DFT results

Q: What does ωB97X-D3(BJ) give for gaseous SeO2Cl⁺ (singlet, rearranged, cation of: chlorodioxoselenium)?
A: The minimum internuclear distance r_min(Se–O) is 1.558 Å and the distance between the selenium and chlorine atoms is 2.867 Å.